Simulation summary

1. am-InGaZnO4, O atom (bonded to 2 In and 1 Ga; 3.01 Å from the defect) at an O vacancy holding one H (charge +1; as H on metal; the missing O was bonded to 3 In and 1 Ga; nearest metals In at 2.2 Å, Ga at 2.3 Å, In at 2.3 Å, In at 2.7 Å and Ga at 3.6 Å): HSE06 on r²SCAN geometries (remark: such values missed their lab check; a learned potential made the glass) NQCC C_Q for ¹⁷O 4.12 MHz